Calculated properties

[hybrid DFT (HSE06)] K7O2Cl3 (space group I4/mmm): calculated energy band gap = 2.22 eV